Computed values

crystal, space group, system, functional, remark, formation energy [eV]
Fr2Tl3I5, C2/m, "neutral Tl vacancy (5-fold site), 30-atom cell, from the pure elements", r2SCAN, -, 2.0
SrAg2SeTe, P3m1, "neutral Se-on-Ag antisite defect (next to 3 Ag, 3 Se and 1 Te), relative to the pure elements, supercell of 30 atoms", PBEsol, -, 1.1
Ge10Si5C, P1, "neutral Si vacancy (site 1 of 5), relative to the pure elements, supercell of 32 atoms", r²SCAN+SOC, doubtful: it includes the strain energy of another functional's geometry, 2.6
Fr2LiInCl6, Fm-3m, "neutral Cl vacancy, relative to the pure elements, supercell of 30 atoms", HSE06, doubtful: it includes the strain energy of another functional's geometry, 2.7
Al6NP4As, Pm, "neutral P vacancy (site 1 of 4), 24-atom cell, from the pure elements", PET-OMAD-S+D3(BJ) (machine-learned potential), -, 3.1
TaSn2S4Se2, C2/m, "neutral S vacancy (next to 1 Sn and 2 Ta), relative to the pure elements, supercell of 27 atoms", rVV10, -, 1.8
Sr2Rh3Pt, R-3m, "neutral Rh-on-Pt antisite, 24-atom cell, from the pure elements", r²SCAN+D3(BJ)-ATM, -, 1.2
NaSr3RuO6, R-3c, "neutral Cu interstitial, 44-atom cell, from the pure elements", HSE06, not the ground state; doubtful: it includes the strain energy of another functional's geometry, 2.7
Fe3Co7Pd2, Pmmm, "neutral H interstitial, 36-atom cell, from the pure elements", r²SCAN+rVV10, doubtful: it includes the strain energy of another functional's geometry, 0.2
Y2NiZn7, P-4m2, "neutral Zn vacancy (site 5 of 5), relative to the pure elements, supercell of 30 atoms", TM, doubtful: it includes the strain energy of another functional's geometry, 1.0
Ca4Ag3Bi8, P-4m2, "neutral Bi-on-Ag antisite defect (site 2 of 3), relative to the pure elements, supercell of 30 atoms", PBEsol, doubtful, 0.4
Mg2Pb3S5, C2/m, "neutral Pb vacancy (site 2 of 2), relative to the pure elements, supercell of 40 atoms", PET-OMAD-S+D3(BJ) (machine-learned potential), -, 1.9